{"formula": "Pt(111) (clean surface)", "case": "ordered monolayer of the phosphonic acid C6H7O3P (R-PO(OH)2 → RPO3H* + ½ H2, R = phenyl)", "xc": "rev-vdW-DF2", "remark": "this kind of calculation missed its lab check; at one density or more, includes a rearrangement of the surface", "packing density with the lowest energy per molecule (out of 3.75, 4.28 and 5) [molecules/nm²]": 3.75}